Calculated properties

Q: What does r2SCAN meta-GGA give for the (110) surface of RhZnSn (F-43m) (6.4 Å film)?
A: The mean nearest-neighbour (NN) spacing is 2.581 Å, the geometric slab thickness excluding atomic radii is 4.301 Å and the minimum interatomic distance is 2.553 Å.

Q: What does DFT (PBEsol) give for the Ba2IrAuGe(110) surface (P4/nmm, #129) (4.3 Å film)?
A: The mean nearest-neighbour (NN) spacing is 2.781 Å, the geometric slab thickness excluding atomic radii is 3.399 Å and the minimum interatomic distance is 2.350 Å.

Task: estimate the r2SCAN meta-GGA result for the Co2NiAl5(100) surface (I4mm, #107) (5.9 Å film).
Answer: mean nearest-neighbour (NN) spacing 2.424 Å, geometric slab thickness excluding atomic radii 4.663 Å and minimum interatomic distance 2.342 Å

Task: estimate the r2SCAN meta-GGA result for the Pt3Au(110) surface (P4/mmm, #123) (7.9 Å film).
Answer: mean nearest-neighbour (NN) spacing 2.759 Å, geometric slab thickness excluding atomic radii 6.231 Å and minimum interatomic distance 2.717 Å

Q: What does DFT (PBEsol) give for a thin film exposing the (110) face of Bi3SbS6 (about 8 Å thick (on the ordered crystal's own axes), with Se for the outermost S)?
A: The mean nearest-neighbour (NN) spacing is 2.650 Å, the vertical height h between the lowest and highest atoms is 6.998 Å and the separation between a replacement atom and the closest atom in the rest of the thin film is 2.623 Å.

Task: estimate the DFT (PBEsol) result for the Fe2CoNi(110) surface (Pmmm, #47) (4.0 Å film).
Answer: mean nearest-neighbour (NN) spacing 2.330 Å, geometric slab thickness excluding atomic radii 2.192 Å and minimum interatomic distance 2.315 Å

Q: What does r2SCAN meta-GGA give for the Ta4SnC2P(11-20) surface (P-6m2, #187) (6.5 Å film)?
A: The mean nearest-neighbour (NN) spacing is 2.273 Å, the geometric slab thickness excluding atomic radii is 5.419 Å and the minimum interatomic distance is 2.085 Å.

Q: What does DFT (PBEsol) give for the Ca3Mg2Ga4(010) surface (C2/m, #12) (9.0 Å film)?
A: The mean nearest-neighbour (NN) spacing is 2.807 Å, the geometric slab thickness excluding atomic radii is 7.130 Å and the minimum interatomic distance is 2.554 Å.